Task: estimate the r2SCAN ΔSCF on r2SCAN+rVV10 geometries result for a C atom (in C4H10AlO4; bonded to 3 H and Al) of the adsorbed product of the step O-AlMe(OiPr)* + O3 → O-AlMe(OCMe2-OOOH)* (earlier: AlMe2(OiPr) monomer binds at O-H and loses Me as CH4) on (101)-oriented α-cristobalite SiO2 with a single-silanol surface concentration of 4.9 × 10¹⁴ cm⁻² (surface coverage 0.61 nm⁻²) (remark: not checked against measurements; the product may have lower forms).
Answer: core-level C 1s binding-energy shift (relative to C bonded to 3 H and Al in gaseous AlMe2(OiPr)) -0.61 eV, initial-state part of the C 1s shift (relative to C bonded to 3 H and Al in gaseous AlMe2(OiPr)) -0.05 eV and final-state (screening) part of the C 1s shift (relative to C bonded to 3 H and Al in gaseous AlMe2(OiPr)) -0.56 eV

Q: What does PBEsol ΔSCF on r2SCAN+rVV10 geometries give for a C atom (in C2H5; bonded to 2 H and C, and to 2 Ru of the surface) of reacted GaEt3 (split into C2H5Ga (on Ru) and 2 × C2H5 (on Ru)) on clean Ru(0001) (surface coverage 0.99 nm⁻²) (remark: not checked against measurements; other products may be lower)?
A: The core-level C 1s binding-energy shift (relative to C bonded to 2 H, C and Ga in gaseous GaEt3, after adding the adsorbate-free surface's work function) is -0.24 eV.